Computed values

* free-standing (-111) slab of monoclinic (P21/c) Hf0.5Zr0.5O2 with 5 cation layers, Hf/Zr/Hf/Zr plane sequence, 2 substitutional NH on O sites per side per 44 Å² cell: r²SCAN+rVV10 (remark: not checked against measurements; sensitive to the arrangement of H; the k-mesh can miss a band edge) Eea relative to the bulk conduction-band edge (mean of both sides) 1.83 eV
* polar o-phase (Pca21) ZrO2 (100) film with 6 layers of metal ions and vacuum on both sides, [001] polar axis, added O coverage of 2 per 26 Å² on each face, bound as peroxide: HSE06 on r²SCAN+rVV10 geometries (remark: not checked against measurements; the k-mesh can miss a band edge) Eea relative to the bulk conduction-band edge (mean of both sides) 4.38 eV
* polar o-phase (Pca21) HfO2 (010) film with 6 layers of metal ions and vacuum on both sides, polar axis ∥ c, biaxial strain ε = +1.5%, uncapped: one-shot HSE06 on r²SCAN+rVV10 orbitals and geometries (remark: not checked against measurements; it may have no barrier to the lower form; only metastable; the k-mesh can miss a band edge) Eea relative to the bulk conduction-band edge (mean of both sides) 2.54 eV